At the PBEsol level, CaMgCu4Si2Se6Te2 [Cm, monoclinic] shows a direction-averaged hole mass mh (harmonic mean) of 0.536 m_0 and a mixing enthalpy with respect to Cm MgCu2SiSe3Te and Cm CaCu2SiSe3Te of 10.69 meV atom⁻¹.
According to HSE06, BaMgSeSO8 [R3, rhombohedral] has a direction-averaged hole mass mh (harmonic mean) of 2.831 m_0 and a mixing enthalpy with respect to R-3 BaMgS2O8 and R-3 BaMgSe2O8 of 4.360 meV atom⁻¹.
According to LDA, Al2Ga2TeSeS2 [Cm, monoclinic] has a direction-averaged hole mass mh (harmonic mean) of 0.375 m_0 and a mixing enthalpy with respect to Cm Ga4TeSeS2 and Cm Al4TeSeS2 of -9.071 meV atom⁻¹.
At the optB88-vdW level, Au2HgO4 [I4_1/a, tetragonal] shows a direction-averaged hole mass mh (harmonic mean) of 2.500 m_0.
At the r2SCAN level, ZnCd3Hg2O6 [Cm] (remark: doubtful) shows a direction-averaged hole mass mh (harmonic mean) of 1.063 m_0.
According to r2SCAN, Ga2Al3PSb4 [C2, monoclinic] has a direction-averaged hole mass mh (harmonic mean) of 0.164 m_0.
According to rev-vdW-DF2, CaSn2S3 [I4/mmm] (remark: doubtful: the gap is so narrow that the bands may be inverted) has a direction-averaged hole mass mh (harmonic mean) of 0.084 m_0.
At the PBEsol level, Rb2K2ZnP2 [R3m, rhombohedral] shows a direction-averaged hole mass mh (harmonic mean) of 2.130 m_0, a shear modulus (VRH average) of 7.95 GPa, a Young's modulus (Voigt–Reuss–Hill average) of 20.67 GPa, a max. Γ phonon freq. (computed cell) of 410.4 cm^-1, a mixing enthalpy with respect to R-3m K4ZnP2 and R-3m Rb4ZnP2 of 5.434 meV atom⁻¹ and a ν_VRH of 0.300.
At the r2SCAN+D3(BJ)-ATM level, GaNbO4 (gallium niobate) [P2/c, monoclinic] (remark: doubtful) shows a direction-averaged hole mass mh (harmonic mean) of 2.119 m_0.
According to PBEsol, Cs3RbAu2P2 [Pm, monoclinic] has a direction-averaged hole mass mh (harmonic mean) of 0.903 m_0.
According to r2SCAN, YTaO4 [Pmn21] has a direction-averaged hole mass mh (harmonic mean) of 3.349 m_0.
According to r2SCAN, CsCuS [Cmcm, orthorhombic] (remark: doubtful) has a direction-averaged hole mass mh (harmonic mean) of 0.600 m_0.